According to HSEsol, the (110) facet of Cu2CdSiS2Te2 [Fmm2, No. 42] (14.4 Å thick film) has a theoretical direct gap E_g,dir of 1.557 eV.
According to rev-vdW-DF2, tungsten replacing hafnium (W_Hf) in Sc3HfPd4 [R-3m, No. 166] (substitution level 1/4) has a DOS within ~0.4 eV of E_F of 0.796 states/eV per atom.
According to DFT (r2SCAN), the (110) facet of Hf3Si [I-4, No. 82] (7.6 Å thick film) has an electron work function of 3.42 eV.
According to DFT (PBEsol), the (110) facet of Fe5Co4 [I4/mmm, No. 139] (11.9 Å thick film) has a theoretical band-gap energy of 0.00 eV.
According to r2SCAN+rVV10, neutral platinum on the antimony site (Pt_Sb) in Hf2FePtSb2 [I-42d, No. 122] (24 atoms/cell) has a total spin magnetic moment of the cell of 3 μ_B and a highest spin moment of any atom of 1.938 μ_B.
According to DFT-LDA, Lu substituting for Y in YNi2Zn3 [P6/mmm] (1 in 6) (remark: doubtful: it includes the strain energy of another functional's geometry) has an energy of substitution of 0.15 eV.
At the PBEsol+DMFT level, the (110) facet of Sc8FeCu2 [C2/m, No. 12] (4.5 Å thick film) shows a maximum PM-phase persistent d-shell moment of 0.037 μ_B, a largest instantaneous d-shell magnetic moment of 1.626 μ_B and a quasiparticle mass renormalization of 1.005.
According to DFT (r2SCAN), the (0001) facet of IrRh3Cu3 [P63/m, No. 176] (8.6 Å thick film) has a mean nearest-neighbour distance of 2.569 angstrom, a separation of the film's two opposite outermost atomic planes of 6.464 angstrom and a shortest interatomic distance of 2.519 angstrom.
According to DFT (PBEsol), hafnium replacing titanium (Hf_Ti) in TiWAl6 [C2/m, No. 12] (substitution level 1/6) has an energy of substitution of 0.25 eV.
At the DFT (r2SCAN) level, La2Cu2AlGa5 [Amm2, No. 38] shows a volume per atom of 19.2 A^3/atom.
According to DFT (PBEsol), neutral aluminum on the nickel site (Al_Ni) in Pt3NiAl5 [P3m1, No. 156] (36-atom host supercell, chemical potentials taken from the elemental phases) (remark: doubtful) has a formation enthalpy of -1.66 eV.
According to HISS, a (001) thin film of BaMgS2 (thickness t ≈ 9 Å (ordered-cell indices)) has a theoretical band-gap energy of 3.54 eV.
According to DFT (r2SCAN), IrPtNi3Al5 [P4mm, No. 99] has a DOS within ~0.2 eV of E_F of 0.328 states/eV per atom.
At the hybrid DFT (HSE06) level, aluminum replacing copper (Al_Cu) in CsCl-type PdCu (substitution level 1/16) shows an energy of substitution of -3.13 eV.
According to hybrid DFT (HSE06), Pb6CdTe7 [I4/mmm, No. 139] has a theoretical max. energy gap near E_F of 0.846 eV and a theoretical energy gap between occupied and unoccupied states of 0.846 eV.
According to hybrid DFT (HSE06), the (10-10) facet of LaRhIn [P-62m, No. 189] (13.1 Å thick film) (remark: doubtful: it includes the strain energy of another functional's geometry) has a specific surface energy of 1.03 J m⁻².
According to DFT (r2SCAN), neutral interstitial hydrogen (H_i) in Hf4PdCu [P4/mmm, No. 123] (54 atoms/cell) has a DOS within ~0.4 eV of E_F of 0.618 states/eV per atom.
According to hybrid DFT (HSE06), lithium replacing silicon (Li_Si) (site 2 of 2) in kyanite (Al2SiO5) [P-1, No. 2] (substitution level 1/8) has an energy of substitution of 10.23 eV.
At the DFT (PBEsol) level, molybdenum replacing titanium (Mo_Ti) (site 1 of 2) in HfTi5Nb2N8 [I4/mmm, No. 139] (substitution level 1/10) shows an a-axis lattice constant of 6.083 angstrom, a length of lattice vector c of 8.592 angstrom, an average nearest-neighbor distance at the 6-coordinate dopant site of 2.195 angstrom and a volume change per atom of 0.255 %.
According to DFT (PBEsol), MgMnPt2 [P4/mmm, No. 123] (remark: not the ground state) has an a-axis lattice constant of 4.105 angstrom and a length of lattice vector c of 3.514 angstrom.
At the DFT (r2SCAN) level, the (110) facet of VNi5 [C2/m, No. 12] (9.4 Å thick film) shows an electron work function of 4.79 eV.
According to r2SCAN+D3(BJ)-ATM, corundum-type divanadium trioxide [R-3c, No. 167] has a DOS within ~0.2 eV of E_F of 0.499 states/eV per atom, a spin polarization P close to the Fermi level of 100 % and a highest spin moment of any atom of 1.660 μ_B. Experimentally, it has an ordered moment of 1.2 μB (for V).
According to OFR2, Pt2CuAl [P4/mmm, No. 123] has a DOS within ~0.4 eV of E_F of 0.223 states/eV per atom.
At the r2SCAN+rVV10 level, neutral scandium on the zirconium site (Sc_Zr) in ScZr2InN [P4/mmm, No. 123] (30-atom host supercell, chemical potentials taken from the elemental phases) shows a formation enthalpy of -0.61 eV.